r²SCAN+D3(BJ)-ATM run on zeta-C3V4, (10-11) surface plane, 12.5 Å thick finished: vacuum work function = 4.77 eV
BEEF-vdW run on CoCuNb in Amm2, point defect Ir_Co (6-fold site), substituted fraction x = 1/12 finished: density of states within about 0.4 eV of the Fermi energy = 1.258 states/eV per atom, spin polarisation in the vicinity of the Fermi level = -7.39 %, net spin magnetisation per cell = 13.37 Bohr magnetons, maximum local spin moment = 1.225 Bohr magnetons
LDA run on B2Ta3 in P4/mbm, point defect Ga_B, 25% Ga doping (remark: doubtful: the average over energy may be far from the value at the Fermi level itself, and can even change the other way) finished: density of states within about 0.4 eV of the Fermi energy = 0.337 states/eV per atom
TM run on SiTe2, point defect Sn_Si in a sheet, substituted fraction x = 1/8 (remark: doubtful: it includes the strain energy of another functional's geometry) finished: energy of substitution = -0.11 eV